DFT results

[r²SCAN] Y₄Al₆O₁₅ in C2/c: shear modulus = 43 GPa, Young's modulus = 115 GPa
[r2SCAN+rVV10] orthorhombic Ba₅Sb₄(201) on top of cubic ScAuSn(110), fit 2: work of separation = 1.50 J/m², shortest distance across = 2.79 Å, interface dipole = -1.67 eV
[r2SCAN+rVV10 with HSE06 band edges] film of β-PbF₂(110) on trigonal SiO₂(101̄1), fit 2: valence offset (film less substrate) = 0.832 eV, conduction offset (film less substrate) = -1.60 eV
[r²SCAN] UNiAs2 in P4/nmm: volume = 18.3 Å³/atom